Computed values

Compound  Symmetry  System  Theory  Remark  Result
α-quartz SiO2  P3221  N on O's site next to interstitial Cu, charge +1, spin 1/2, about C1 symmetry, nucleus: Cu with 1 N at 1.82 Å and 3 O at 1.93 to 2.31 Å, part of the defect and with the most spin  PBEsol on HSE06 geometries  transition-metal guests' couplings missed their lab check; much of the isotropic part may be the PAW potential's error; the orbital term is left out, and may be large  isotropic hyperfine coupling constant a_iso for ⁶³Cu 583 MHz
HF-mediated Si–O bond scission in the SiO2 model cluster Si(OSiH3)F2-OSiH3 in water  -  3 extra explicit H2O, [etchant] = 1 M, associative pathway  LC-ωPBE-D3(BJ)/SMD//B3LYP-D4  this method missed its lab check; in ωB97M-V/SMD it lies below a neighboring minimum, so is no barrier from that side  ΔG‡(TS2, H transfer) measured from the separated reactants at 25 °C 35.0 kJ/mol
a single Fe adatom on Cu(111)  -  -  GGA-PBEsol  the same calculation in r2SCAN+rVV10 missed its lab check on barriers  surface migration energy by the hopping mechanism, easiest direction 0.047 eV
adlayer of TaCp on Al-terminated Al3Ta(110)  -  cell cross-section 1.4 nm^2  optB88-vdW//rev-vdW-DF2  not checked against measurements; lies above a mixture of thinner and denser layers in rev-vdW-DF2  average formation energy per adsorbate with respect to solid Ta, CH4 gas and H2 gas, 2.2 adsorbates/nm² 4.71 eV; average formation energy per adsorbate with respect to solid Ta, CH4 gas and H2 gas, 3.6 adsorbates/nm² 4.94 eV